Calculated properties

crystal & symmetry & system & theory & Q_Bader(As), q = +2 [e] & Q_Bader(As), q = +1 [e] & Q_Bader(As), q = 0 [e] \\
\hline
Ga3AlP4 & P-43m & As on Ga's site, an ordered alloy & DFT (r2SCAN) & 0.28 & 0.34 & 0.38 \\